With LAK, we obtain for ordered Sc₂Te₁.₇₅Se₁.₂₅ (P1) (remark: doubtful: it includes the strain energy of another functional's geometry) a Sc₂Te₃–Sc₂Se₃ mixing energy (Fddd endmembers as reference) of 25.01 meV/atom.